Calculated properties

| Compound | Symmetry | System | Method | Remark | Result |
|---|---|---|---|---|---|
| AlMe2Cl adsorbed on α-quartz SiO2(0001) with 9.7 geminal silanols per nm² | - | coverage 0.70 per nm², intact | r2SCAN+rVV10 | this method missed its lab check; counts from the monomer, though the vapour can be largely dimers | energy of adsorption, negative when adsorption is favorable -1.34 eV |
| rhombohedral ZnInGaO4 | R3m | La-for-In substitution, ordered model, neutral, 1e20 defects/cm³ | r2SCAN + T-matrix and Boltzmann transport | this method missed its lab check; the real, disordered material conducts heat much less well | mode-averaged phonon-defect scattering rate at 0.5 THz with only the interatomic force constants (IFCs) perturbed 0.0075 ns⁻¹; mode-averaged phonon-defect scattering rate at 1 THz with only the interatomic force constants (IFCs) perturbed 0.13 ns⁻¹; mode-averaged phonon-defect scattering rate at 1.5 THz with only the interatomic force constants (IFCs) perturbed 3.3 ns⁻¹; mode-averaged phonon-defect scattering rate at 2 THz with only the interatomic force constants (IFCs) perturbed 8.9 ns⁻¹; mode-averaged phonon-defect scattering rate at 3 THz with only the interatomic force constants (IFCs) perturbed 23 ns⁻¹; mode-averaged phonon-defect scattering rate at 4 THz with only the interatomic force constants (IFCs) perturbed 38 ns⁻¹ |
| splitting of Mo(C2H4)F4* into co-products MoF4* and C2H4* on the (110) face of molybdenum | - | - | r2SCAN+rVV10//rev-vdW-DF2 | this method puts whole depositions too far uphill | ΔrE for separately adsorbed species -0.54 eV |
| BH3 adsorbed on Ru(10-11) | - | - | detailed balance with unit sticking on optB88-vdW//rev-vdW-DF2 | the same calculation in rev-vdW-DF2 missed its lab check on binding energies | log10 k_des (s⁻¹) at 200 °C -12.9; log10 k_des (s⁻¹) at 300 °C -7.8; log10 k_des (s⁻¹) at 400 °C -4.2 |